MoOCl4* dissociation to MoCl4* + O* on Al/Mo(110) with 14.3 Al atoms/nm², cell cross-section 1.12 nm^2 | RPBE//rev-vdW-DF2 (remark: it may split as it lands; the saddle has no imaginary mode on a rigid slab) | Ea from the adsorbed reactant 0.49 eV
surface reaction CH3CH2I_ads → CH3CHI_ads + H_ads on Ir(111) with 2.9 × 10¹⁴ cm⁻² of preadsorbed CH2CHCH2, cell cross-section 1.03 nm^2 | RPBE//rev-vdW-DF2 (remark: the layer rearranges into a higher form than its reference, and a lower one may exist; the reactant is unbound in this method, so this means little) | Ea from the adsorbed reactant 1.37 eV
C2H6_ad → 2 CH3_ad on Al/Ru-terminated RuAl(110) | RPBE//rev-vdW-DF2 (remark: only an estimate, as no saddle converged; the reactant is unbound in this method, so this means little) | Ea from the adsorbed reactant 2.57 eV
IrCl(CO)3* → IrCl(CO)2* + CO* over IrAl(110) terminated by Al and Ir, CH3CH(CH2)CH3 precoverage 2.0 nm⁻², cell cross-section 1.02 nm^2 | r²SCAN+rVV10//rev-vdW-DF2 (remark: the same calculation in rev-vdW-DF2 missed its lab check on clean surfaces' barriers; a bond is so stretched that an adsorbate may be little more than its pieces; an adsorbed state may be short-lived; it may split as it lands; further bonds break past the saddle) | Ea from the adsorbed reactant 0.53 eV
reaction Ru(EtCp)(dmpd)* → Ru(dmpd)* + (EtCp)* on Ru(10-15) precovered with 1.2 dmpd per nm², 1.69 nm² cell, dmpd: 2,4-dimethylpentadienyl | RPBE//rev-vdW-DF2 (remark: the barrier may be far too high, as the path may not begin at the reactant's lowest pose; the reactant is unbound in this method, so this means little) | Ea from the adsorbed reactant 0.87 eV
Si3H8* → SiH3SiH2* + SiH3* over CoSi(100) terminated by Co and Si, CH2CHCH2 precoverage 3.4 nm⁻², cell cross-section 1.17 nm^2 | RPBE//rev-vdW-DF2 (remark: the layer rearranges into a higher form than its reference, and a lower one may exist; it may split as it lands; the barrier may be far too high, as the path may not begin at the reactant's lowest pose; a lower path, on which other bonds change too, may exist; the reactant is unbound in this method, so this means little) | Ea from the adsorbed reactant 2.37 eV
reaction SiH3CH3* → CH3* + SiH3* on Si-terminated CoSi2(111) precovered with 2.7 Me-amd per nm², 1.49 nm² cell, Me-amd: N,N'-dimethylacetamidinate | optB88-vdW//rev-vdW-DF2 (remark: the same calculation in rev-vdW-DF2 missed its lab check on clean surfaces' barriers; the layer rearranges into a lower form than its reference; the layer has a lower arrangement that the search missed; counts from the reactant's rearranged layer; the top may be too high, as its layer is in a higher form than the reactant's; the barrier may be too low, as DFT didn't follow the whole path) | Ea from the adsorbed reactant 2.24 eV
reaction AlH3(N(CH3)3)* → AlH2(N(CH3)3)* + H* on Al-terminated Al3Ti(110) precovered with 3.6 CH3CH(CH3)O per nm², cell cross-section 1.4 nm^2 | RPBE//rev-vdW-DF2 (remark: the layer rearranges into a higher form than its reference, and a lower one may exist; the reactant is unbound in this method, so this means little; the top lies below the separated reactants or products) | Ea from the adsorbed reactant -0.21 eV
reaction Si2H6* → 2 SiH3* on Si-terminated NiSi2(111) precovered with 7.8 CO per nm², cell cross-section 1.15 nm^2 | RPBE//rev-vdW-DF2 (remark: the surface itself rearranges; the layer rearranges into a lower form than its reference; the layer has a lower arrangement that the search missed; counts from the reactant's rearranged layer; the top may be too high, as its layer is in a higher form than the reactant's; the layer is metastable; the reactant is unbound in this method, so this means little) | Ea from the adsorbed reactant 1.71 eV
reaction Ti(N(CH3)2)2Cl2* → Ti(CH3NCH2)(N(CH3)2)Cl2* + H* on Si-terminated C54-TiSi2(111) precovered with 3.7 N(CH3)2 per nm², cell cross-section 1.36 nm^2 | rev-vdW-DF2 (remark: this method missed its lab check on clean surfaces' barriers) | Ea from the adsorbed reactant 1.61 eV | apparent activation energy relative to the gas-phase reactant 1.13 eV
the reaction SiH3CH3* → CH3* + SiH3* on Si-terminated IrSi(011) (axes b < a < c) precovered with 5.1 F per nm², 1.57 nm² cell | RPBE//rev-vdW-DF2 (remark: it may split as it lands; the barrier may be too high, as the path starts above the reactants' lowest state; the surface itself rearranges; the layer rearranges into a higher form than its reference, and a lower one may exist) | Ea from the adsorbed reactant 3.33 eV
elementary step AlH(CH3)Cl* → Al(CH3)Cl* + H* on the Al/Cu-terminated η2-CuAl(001) surface, with cell axes ordered b < c < a | RPBE//rev-vdW-DF2 | Ea from the adsorbed reactant 0.74 eV | apparent activation energy relative to the gas-phase reactant -0.64 eV
C–SiI2 bond scission in cyclo[C(CH3)(SiI2)CHCHCHCH]* giving (MeCp)* + SiI2* on Si-terminated HfSi(210) (lattice axes b < c < a) | RPBE//rev-vdW-DF2 | Ea from the adsorbed reactant 0.72 eV
reaction Zr(C2H5)Cp2Cl* → ZrCp2Cl* + C2H5* on Al-terminated D023-ZrAl3(110) | RPBE//rev-vdW-DF2 | Ea from the adsorbed reactant 0.81 eV
the reaction WOF4* → WF4* + O* on Si-terminated tetragonal WSi2(112) precovered with 5.6 I per nm², 1.24 nm² cell | RPBE//rev-vdW-DF2 (remark: the surface itself rearranges; the layer has a lower arrangement that the search missed; the layer rearranges into a higher form than its reference, and a lower one may exist; may include a further rebuilding of the surface; DFT didn't follow the whole path; the reactant is unbound in this method, so this means little) | Ea from the adsorbed reactant 3.87 eV
reaction HfH(cyclo[CCHCHCHCH])(NH)Cl* → HfH(cyclo[CCHCHCHCH])Cl* + NH* on Hf/N-terminated HfN(100) | RPBE//rev-vdW-DF2 | Ea from the adsorbed reactant 1.38 eV